Task: estimate the r2SCAN with hybrid band edges result for amorphous Zr0.9Sr0.1O1.9 on monolayer MoTe2 (remark: a learned potential made the glass; this method failed its lab check).
Answer: electron barrier 1.732 eV and hole barrier 2.469 eV

Q: What does DFT-r2SCAN give for Si(001)/WSi2(110) heterointerface with S atoms occupying Si sites (areal density 1.12 × 10¹⁴ cm⁻²) (remark: an idealized interface; this method failed its lab check)?
A: The electron barrier is 0.71 eV and the hole barrier is 0.07 eV.

Q: What does r2SCAN with HSE06 band edges give for HfC on ZnO(10-10) (remark: this method failed its lab check)?
A: The electron barrier is -0.41 eV and the hole barrier is 2.91 eV.

Task: estimate the r2SCAN+rVV10 with HSE06 band edges result for the Au(111)–HfO2(210) (polar orthorhombic hafnia structure) interface.
Answer: electron barrier 3.37 eV
In experiments on Au on HfO2, the Schottky barrier for electrons is 3.7 eV (ALD film on (100) Si, internal photoemission).

Task: estimate the r2SCAN with HSE06 band edges result for Be4B on GaN(10-10) (remark: this method failed its lab check).
Answer: electron barrier 0.54 eV and hole barrier 2.61 eV

Task: estimate the r2SCAN+rVV10 with HSE06 band edges result for the Pb(001)–Nb2O5(111) (B-type pentoxide structure) interface.
Answer: electron barrier 0.54 eV

Q: What does r2SCAN with HSE06 band edges give for NiSi2 on InGaP2(001) (remark: this method failed a lab check: a barrier's change between two contacts on one III–V crystal; this method failed a lab check: a barrier's change between two nitrides or other such compounds on Si or Ge)?
A: The electron barrier is 1.13 eV and the hole barrier is 0.61 eV.

Q: What does r2SCAN with hybrid band edges give for a-Ti0.6Nb0.4O2.2 deposited on GaN (remark: a learned potential made the glass; this method failed a lab check: barrier for electrons)?
A: The electron barrier is 0.656 eV.

Q: What does r2SCAN with HSE06 band edges give for ErAs on 4H-SiC(0001) (remark: this method failed its lab check; 4f levels left out)?
A: The electron barrier is 1.74 eV and the hole barrier is 1.40 eV.

Task: estimate the r2SCAN+rVV10 with HSE06 band edges result for Fm-3m Pt(100) on P-4m2 InGaSb2(001) [zincblende (100)] (remark: this method failed a lab check: a barrier's change between two metals on one substrate).
Answer: electron barrier 0.16 eV and hole barrier -0.05 eV

Q: What does r2SCAN with HSE06 band edges give for ReSi on SiGe(110)?
A: The electron barrier is 0.77 eV and the hole barrier is 0.27 eV.

Q: What does r2SCAN+rVV10 with HSE06 band edges give for tetragonal Gd2BiO2(101) on an orthorhombic Sr2SnS4(010) substrate (remark: this method failed a lab check: a barrier's change between two metals on one substrate; 4f levels left out)?
A: The electron barrier is 1.09 eV and the hole barrier is 2.50 eV.